| crystal | symmetry | system | theory | remark | surface energy [J/m²] |
|---|---|---|---|---|---|
| ZrAlC2(110) surface | P4/mmm, no. 123 | 11.4 Å thick film | DFT-PBE | doubtful: it includes the strain energy of another functional's geometry | 1.06 |
| lanthanum yttrium oxide (LaYO3) | C2/m, no. 12 | (001) facet, 11.4 Å thick film | MACE-MPA-0 (machine-learned potential) | - | 0.68 |
| Hg5SSe2Te2 | R3m | (11-20) surface, 9.0 Å film | PET-MAD-S 1.6 (machine-learned potential) | - | 0.16 |
| Sr4MgZnN4(100) surface | Cmmm, no. 65 | 8.1 Å thick film | DFT (LDA) | doubtful: it includes the strain energy of another functional's geometry | 0.76 |
| Pb2PF(11-20) surface | R-3m, no. 166 | 4.2 Å thick film | DFT-PBE | - | 0.24 |
| gallium antimonide (GaSb) | I-4m2, no. 119 | (100) facet, 16.4 Å thick film | PET-MAD-S 1.6 (machine-learned potential) | - | 0.42 |
| Al2NP(11-20) surface | R3m, no. 160 | 5.2 Å thick film | PBE+D3(BJ) | doubtful: it includes the strain energy of another functional's geometry | 1.07 |
| β-NaFeO2-type lithium thiogallate(010) surface | - | 7.9 Å thick film | PET-OMAD-S (machine-learned potential) | - | 0.50 |